Calculated properties

At the PBEsol on HSE06 geometries level, C on N's site next to Mg on B's site in h-BN (P63/mmc) (at the measured lattice, charge +1, spin 1/2, about Cs symmetry, nucleus: B with 3 N at 1.44 to 1.45 Å, 1.44 Å from the atom with the most spin, mean of 2 alike) shows an isotropic ¹¹B hyperfine coupling constant of -6.81 MHz, a b(¹¹B) (A∥ = a + 2b) of 2.61 MHz, a nuclear quadrupole coupling constant of ¹¹B of 3.39 MHz and a spin-up minus spin-down electron count in the atom's Voronoi cell of 0.006 electrons.